Calculated properties

[optB88-vdW] TaWMo10 [I4/mmm] (remark: doubtful: it includes the strain energy of another functional's geometry): energy of mixing from WMo5 and TaMo5 in the P4/mmm structure = -3.054 meV/atom